Calculated properties

A surface Mo atom (bonded to 10 Mo, and to O of the adsorbate; level with the adsorbate-free surface's top heavy atom; one of 3 alike) beside intact adsorbed tBuCOOH on clean Mo(110) (adsorption density 0.89 nm⁻²) was studied in RPBE ΔSCF on r2SCAN+rVV10 geometries (remark: its lab check passed, but had no case like this), where its core-level Mo 3d5/2 binding energy (from the Fermi level, calibrated to one measured line) equals 227.83 eV and its core-level Mo 3d5/2 binding-energy shift (relative to the substrate's own line) equals -0.07 eV.

Within HSE06 ΔSCF on r2SCAN+rVV10 geometries, a Mo atom (bonded to 6 F) of gaseous molybdenum hexafluoride (MoF6) (isolated molecule) (remark: its lab check passed, but lacked some of these elements; its calibration, in a metal, may not carry over; functionals disagree widely; less sure for a transition metal in a compound) is found to have a core-level Mo 3d5/2 binding energy (from the vacuum level, calibrated to one measured line) of 244.83 eV.

Within r2SCAN ΔSCF on r2SCAN+rVV10 geometries, a Mo atom (in Cl4Mo; bonded to 4 Cl, and to 3 Cu of the surface) of the adsorbed product of the step MoCl5 → MoCl4* + Cl* on bare Cu(111) (coverage 1.14 per nm²) (remark: its lab check passed, but had no case like this; its calibration, in a metal, may not carry over; the product may have lower forms; about the mean of a spin-split line; less sure for a transition metal in a compound) is found to have a core-level Mo 3d5/2 binding energy (from the Fermi level, calibrated to one measured line) of 228.12 eV.

A Mo atom (in ClMoO2; bonded to 2 O and Cl, and to 2 O of the surface) of the adsorbed product of the step MoO2Cl2 → MoO2Cl* + Cl* on ZrO$_{2}$(-111) (monoclinic, clean surface) (adsorption density 0.75 nm⁻²) was studied in PBEsol ΔSCF on r2SCAN+rVV10 geometries (remark: its lab check passed, but had no case like this; its calibration, in a metal, may not carry over; the product may have lower forms; less sure, as electrons probably drifted into a level that the hole pulls down; functionals disagree widely; less sure for a transition metal in a compound), where its core-level Mo 3d5/2 binding energy (from the vacuum level of the adsorbate-free surface, calibrated to one measured line) equals 237.46 eV.

A Mo atom (in ClMoO2; bonded to 2 O and Cl, and to Rh of the surface) of the adsorbed product of the step MoO2Cl2 → MoO2Cl* + Cl* on bare Rh(111) (coverage 1.01 per nm²) was studied in r2SCAN ΔSCF on r2SCAN+rVV10 geometries (remark: its lab check passed, but had no case like this; its calibration, in a metal, may not carry over; the product may have lower forms; less sure for a transition metal in a compound), where its core-level Mo 3d5/2 binding energy (from the Fermi level, calibrated to one measured line) equals 229.60 eV.

Within HSE06 ΔSCF on r2SCAN+rVV10 geometries, a Mo atom (bonded to O and 4 Cl, and to O of the surface) of intact adsorbed MoOCl4 on amorphous SiO$_{2}$ surface with OH at an areal density of 4.1 nm⁻² (adsorption density 0.69 nm⁻²) (remark: its lab check passed, but had no case like this; one small patch, and a learned potential made the glass; the surface is metastable, as it has a lower form; its calibration, in a metal, may not carry over; less sure, as electrons probably drifted into a level that the hole pulls down; functionals disagree widely; less sure for a transition metal in a compound) is found to have a core-level Mo 3d5/2 binding energy (from the vacuum level of the adsorbate-free surface, calibrated to one measured line) of 239.94 eV.

Within r2SCAN ΔSCF on r2SCAN+rVV10 geometries, a Mo atom (in ClMoO2; bonded to 2 O and Cl, and to 2 Ge of the surface) of the adsorbed product of the step MoO2Cl2 → MoO2Cl* + Cl* on clean Ge(100)-p(2×2) surface with asymmetric dimers (adsorption density 0.78 nm⁻²) (remark: its lab check passed, but had no case like this; its calibration, in a metal, may not carry over; the product may have lower forms; less sure, as electrons probably drifted into a level that the hole pulls down; less sure for a transition metal in a compound) is found to have a core-level Mo 3d5/2 binding energy (from the vacuum level of the adsorbate-free surface, calibrated to one measured line) of 234.97 eV.

A Mo atom (bonded to 4 N) of intact adsorbed Mo(NMe2)4 on amorphous Al2O3 with 7.2 OH per nm² (coverage 0.90 per nm²) was studied in HSE06 ΔSCF on r2SCAN+rVV10 geometries (remark: its lab check passed, but had no case like this; one small patch, and a learned potential made the glass; the surface is metastable, as it has a lower form; its calibration, in a metal, may not carry over; at best metastable, as a reacted form is lower; less sure for a transition metal in a compound), where its core-level Mo 3d5/2 binding energy (from the vacuum level of the adsorbate-free surface, calibrated to one measured line) equals 234.93 eV.